formula & space group & case & theory & remark & result \\
\hline
amorphous InGaZnO4 of low density (5.53 g/cm³) & - & H atom (neighbours Ga at 1.63 Å (which has 3 O), Zn at 1.78 Å (3 O); nearest O at 2.67 and 2.77 Å) at an O vacancy holding two H (charge 0; as two H on metals; the missing O was bonded to 2 In, 1 Ga and 1 Zn; nearest metals Ga at 1.7 Å, Zn at 2.1 Å, In at 2.5 Å, In at 2.8 Å and Ga at 2.9 Å) & HSE06 on r2SCAN geometries & such values missed their lab check, which had only other elements; a learned potential made the glass & quadrupole coupling C_Q of ²H 0.088 MHz; field-gradient asymmetry η 0.09 \\
4H-SiC & P63mc & interstitial Mo & r²SCAN & this charge state isn't settled & Bader charge of the Mo atom (defect charge +3) 0.77 e; Bader charge of the Mo atom (defect charge +2) 0.35 e \\
single chlorine solute atom on a substitutional site 4.2 Å below the (0001) surface of ruthenium & - & - & r2SCAN+rVV10 on rescaled rev-vdW-DF2 geometries & the same calculation in rev-vdW-DF2 missed its lab check on pure metals & substitution energy (Cl taken from gaseous HCl minus ½ H2, Ru returned to solid Ru) 4.53 eV \\
I2 stacking fault on (0001) in a random wurtzite Al0.917Y0.083N alloy & - & no solute redistribution & r²SCAN & this method missed its lab check & fault energy 278 mJ/m² \\
gas-phase dissociative electron attachment e⁻ + Sn(iPr)(NMe2)3 → Sn(NMe2)3⁻ + iPr & - & - & r2SCAN-D4//ωB97X-D3(BJ) & not checked against measurements & thermochemical threshold energy at 0 K -0.25 eV \\
wurtzite AlN with Zn on 25% of the cation sites and Hf on 25% of the cation sites & - & stress-free, one quasi-random Al24Zn12Hf12N48 cell & HSE06 & - & longitudinal sound speed along c at open circuit 6.31 km/s \\
reaction Al(C2H5)2(EtCp)* → Al(C2H5)2* + (EtCp)* on Al/Ni-terminated NiAl(110) & - & - & r2SCAN+rVV10//rev-vdW-DF2 & the same calculation in rev-vdW-DF2 missed its lab check; only an estimate, as no saddle converged & energy of the transition state relative to the gas-phase reactant -1.27 eV \\
Li2PdGa & F-43m & r2SCAN structure & PBEsol & - & mean Fermi velocity 9.22 ×10⁵ m/s \\
amorphous In-Ga-Zn-O (In:Ga:Zn = 5:1:6) & - & O atom (bonded to 2 In, 1 Ga and 1 Zn at 1.84 to 2.47 Å), defect-free quenched configuration #4 & HSE06 on r2SCAN geometries & such values missed their lab check; a learned potential made the glass & quadrupole coupling C_Q of ¹⁷O 3.13 MHz \\
SiMe3(NEt2) adsorbed on bare θ-TaN(0001), ending in Ta & - & coverage 1.12 per nm², reacted: split into SiC6H16N (on Ta), CH2 (on Ta) and H (on Ta), 1 Si-C and 1 C-H bonds opened & rev-vdW-DF2 & the same calculation in r2SCAN+rVV10 missed its lab check; the surface is metastable, as it has a lower form; other products may be lower & reactive adsorption energy from the gas (negative if exothermic) -3.72 eV \\
(2×2) phase of fcc-site O on Ir(111) at 1/4 ML coverage & - & surface Ir atom (bonded to 9 Ir, and to N of the adsorbate; 1.1 Å below the adsorbate-free surface's top heavy atom) beside intact adsorbed N2, 0.98 nm⁻² coverage & PBEsol ΔSCF on r2SCAN+rVV10 geometries & - & core-level Ir 4f7/2 binding energy (from the Fermi level, calibrated to one measured line) 60.77 eV; core-level Ir 4f7/2 binding-energy shift (relative to the substrate's own line) -0.03 eV \\
a-C:H (36% H) containing one added Ru atom & - & q = 0, cell-to-cell mean & HSE06 on r2SCAN geometries & not checked against measurements; the glass is a bond-switching model; a saddle is unconfirmed & barrier to migrate 10 Å from its lowest site 3.71 eV \\
amorphous form of In$_2$O$_3$ & - & In atom (bonded to 4 O; to 5 O without the defect; 2.75 Å from the defect) at an O vacancy holding two H (charge +2; as one H on metal and a hydroxyl; the missing O was bonded to 4 In; nearest metals In at 2.0 Å, In at 2.1 Å, In at 2.7 Å, In at 2.8 Å and In at 3.8 Å) & r²SCAN & not checked against measurements; a learned potential made the glass; without the cell's charged background, about 0.2 eV higher per unit of positive charge; with the core hole its sign may differ & initial-state In 1s binding-energy shift (relative to its element's mean in the defect-free film) 0.46 eV; initial-state In 1s binding-energy shift (relative to the same atom without the defect) 0.07 eV \\
BH2N(C(CH3)(NCH3))(CH3) adsorbed on Cu(111) & - & - & optB88-vdW//rev-vdW-DF2 & the same calculation in rev-vdW-DF2 missed its lab check & adsorption energy (negative if bound) -1.20 eV; formation energy (against BH3(g), NH3(g), CH4(g) and H2(g)) 1.89 eV \\
amorphous In-Ga-Zn oxide (In:Ga:Zn = 2:1:1) & - & H atom (of a hydroxyl; nearest O at 1.004 and 1.61 Å; its O has In at 2.13 Å (which has 6 O), In at 2.18 Å (6 O), In at 2.51 Å (5 O)) at interstitial H (charge -1; as a hydroxyl; nearest metals In at 2.8 Å, In at 2.8 Å, In at 2.9 Å, In at 3.0 Å and In at 3.1 Å) & LAK on r2SCAN geometries & such values missed their lab check, which had only other elements; a learned potential made the glass; it may ionize in a larger cell; metals trap two of the electrons, and in HSE06 such forms are almost never as stable as charge +1; includes a lasting rearrangement of the glass & quadrupole coupling C_Q of ²H 0.183 MHz; field-gradient asymmetry η 0.05 \\
gaseous TeO2F & - & name: fluorodioxotellurium & ωB97M-V without VV10//ωB97X-D3(BJ) & - & dipole moment 3.92 D \\
titanium in place of an niobium atom in amorphous NbN & - & unweighted average over sites & r²SCAN & not checked against measurements; a learned potential made the glass & substitution energy (against bulk Ti and bulk Nb) -1.03 eV \\
6-fold site of α-AlF$_3$(01$\bar{1}$2) & - & ligand transfer F* + TiCl4 → Cl* + TiFCl3, which hands Cl to a top Al atom (originally bonded to 6 F), 1.92 nm² surface cell & r2SCAN+rVV10 & - & Bader charge of the reacting Al atom at the transition state 2.65 e; Bader charge of the reacting F atom at the transition state -0.64 e; Bader charge of the reacting Ti atom at the transition state 2.13 e; Bader charge of the reacting Cl atom at the transition state -0.79 e \\
GaN (wurtzite), Ge content 18.8% of cation sites, compensating cation vacancies 6.25% of cation sites & - & stress-free, Ga$_{36}$Ge$_9$N$_{48}$ SQS supercell, one configuration & r2SCAN+rVV10 & - & density 5.921 g/cm³; effective polar phonon frequency (perpendicular to c) 543 cm-1; effective polar phonon frequency (along c) 514 cm-1 \\
BHCl2 adsorbed on Rh(211) & - & - & detailed balance with unit sticking on rev-vdW-DF2 & this method missed its lab check on binding energies; some starts fell apart, so it may be short-lived & log10 of the desorption rate constant in s⁻¹ (200 °C) -4.8; log10 of the desorption rate constant in s⁻¹ (300 °C) -1.0; log10 of the desorption rate constant in s⁻¹ (400 °C) 1.6 \\
monoclinic HfO2 & P21/c & Tc on Hf's site, net spin 0 μB at charge +3 and 1 μB at charge +2 & DD-r2SCAN + one-dimensional multiphonon theory with HSE06 coupling & the host also self-traps holes; the repulsion is overstated; depends on where the coupling is taken; such values missed their lab check badly, and real capture can be far faster & direct multiphonon capture cross-section at 300 K (hole capture at charge +2) 5.2e-23 cm² \\
gas-phase dissociation BCl(NEtMe) → B(NEtMe) + Cl & - & - & CCSD(T)//ωB97X-D3(BJ) & not checked against measurements & bond dissociation energy at 0 K 3.64 eV \\
gas-phase reaction GeCl(NH2)3 → Ge(NH2)3 + Cl & - & - & a collision-limit estimate on PBE0-D3(BJ) & not checked against measurements & log10 of an upper bound on the high-pressure rate constant in s⁻¹ (200 °C) -28.3; log10 of an upper bound on the high-pressure rate constant in s⁻¹ (300 °C) -20.4; log10 of an upper bound on the high-pressure rate constant in s⁻¹ (400 °C) -14.9 \\
gaseous TaBr2 & - & - & PBE0-D3(BJ) & a ground state's spin is unsure & energy of the broken-symmetry doublet relative to the quartet 27.1 kJ/mol \\